Calculated properties

CHfN₃Ti₃ [P4/mmm]; DFT-PBEsol; c33: 551.5 GPa; c44: 171.6 GPa; ν_H: 0.218; longitudinal sound speed in the polycrystalline material: 8.371 km/s; polycrystalline transverse sound velocity: 5.026 km/s; Debye temperature from elastic wave velocities: 766.4 K
GaKSi [P6̄m2]; DFT-PBEsol; c33: 46.99 GPa; c44: 12.74 GPa; ν_H: 0.210; longitudinal sound speed in the polycrystalline material: 4.932 km/s; polycrystalline transverse sound velocity: 2.988 km/s; Debye temperature from elastic wave velocities: 329.4 K
FePPt [P4/nmm]; DFT-PBEsol; c33: 400.4 GPa; c44: 20.96 GPa; ν_H: 0.392; longitudinal sound speed in the polycrystalline material: 4.846 km/s; polycrystalline transverse sound velocity: 2.041 km/s; Debye temperature from elastic wave velocities: 296.3 K
TiAu2Cu [P4mm]; DFT-PBEsol; c33: 202.1 GPa; c44: 67.52 GPa; largest atomic spin magnetic moment: 0.417 μ_B; intraband plasma frequency ω_p (isotropic average): 3.276 eV; Drude ħω_p (ab-plane component): 3.301 eV; ω_p ∥ c: 3.226 eV
NbNi2Si2 [I4/mmm]; DFT-PBEsol; c33: 333.3 GPa; c44: 91.98 GPa; ν_H: 0.316; longitudinal sound speed in the polycrystalline material: 6.825 km/s; polycrystalline transverse sound velocity: 3.539 km/s; Debye temperature from elastic wave velocities: 505.9 K
AlBiCd₂O₆ [R3]; DFT-PBEsol; c33: 181.1 GPa; c44: 30.48 GPa; ν_H: 0.353; longitudinal sound speed in the polycrystalline material: 5.238 km/s; polycrystalline transverse sound velocity: 2.499 km/s; Debye temperature from elastic wave velocities: 361.6 K
Mo2Ru4IrAl [R-3m]; DFT-PBEsol; c33: 478.1 GPa; c44: 114.9 GPa; ν_H: 0.294; longitudinal sound speed in the polycrystalline material: 6.193 km/s; polycrystalline transverse sound velocity: 3.347 km/s; Debye temperature from elastic wave velocities: 460.6 K
Al₂BeN₄Si [I4̄2m]; DFT-PBEsol; c33: 336.6 GPa; c44: 193.8 GPa; ν_H: 0.233; longitudinal sound speed in the polycrystalline material: 11.00 km/s; polycrystalline transverse sound velocity: 6.491 km/s; Debye temperature from elastic wave velocities: 1014 K
KRb4CuO2Se [P4/mmm]; DFT-PBEsol; c33: 56.13 GPa; c44: 6.55 GPa; ν_H: 0.314; longitudinal sound speed in the polycrystalline material: 3.312 km/s; polycrystalline transverse sound velocity: 1.723 km/s; Debye temperature from elastic wave velocities: 184.9 K
ordered ReS₀.₇₅Se₁.₂₅ [P3m1]; HSE06+D3(BJ); c33: 96.15 GPa; c44: 28.34 GPa; ν_H: 0.246
Pb5S4Te [R-3m]; DFT-PBEsol; c33: 79.70 GPa; c44: 49.21 GPa; ν_H: 0.266; longitudinal sound speed in the polycrystalline material: 3.523 km/s; polycrystalline transverse sound velocity: 1.990 km/s; Debye temperature from elastic wave velocities: 219.4 K
Cu₂MgSe₄Si [I4̄2m]; HISS; c33: 81.09 GPa; c44: 36.73 GPa; ν_H: 0.316; longitudinal sound speed in the polycrystalline material: 4.645 km/s; polycrystalline transverse sound velocity: 2.409 km/s; Debye temperature from elastic wave velocities: 286.3 K